DFT results

| Crystal | System | Functional | Remark | Result |
|---|---|---|---|---|
| freestanding ZrO<sub>2</sub> membrane with (001) faces and 2 cation layers, derived from the polar oIII polymorph (Pca2_1) | polar axis along c, 1×2 cell, 1 O²⁻ moved from the negative to the positive face per 53 Å² cell, face polarity as cut | HSE06 on r2SCAN+rVV10 geometries | not checked against measurements; the film left that phase as it relaxed, and what it became depends on the search | surface excess energy per unit area relative to the parent crystal, averaged over both sides 1.211 J/m²; energy above the bulk monoclinic (P21/c) polymorph 1071.8 meV per cation; vacuum level step across the film (positive-polarization side minus negative-polarization side) 0.27 eV |
| a free-standing (110) film of 8 cation layers cut from cubic (Fm-3m) HfO2 | bare | r2SCAN on r2SCAN+rVV10 geometries | not checked against measurements; the film left that phase as it relaxed, and what it became depends on the search | surface excess energy per unit area relative to the parent crystal, averaged over both sides 1.342 J/m²; energy above the bulk monoclinic (P21/c) polymorph 609.3 meV per cation; absolute electrostatic potential energy difference between the vacuum regions on either side of the slab 0.00 eV |